First-principles data

(111)-oriented polar orthorhombic ZrO2 (space group Pca2_1) between short-circuited (0001)-oriented ruthenium electrodes, 6 cation planes thick, hcp Ru strained to fit the film, abrupt single-domain model, polarization counted from cubic fluorite, with 1/2 N added for each outermost cation at its top interface / r²SCAN+rVV10 (remark: not checked against measurements; such voltages were far off in lab checks, mostly with the wrong sign) / V_bi at D = 0 (top electron barrier minus bottom) 0.17 V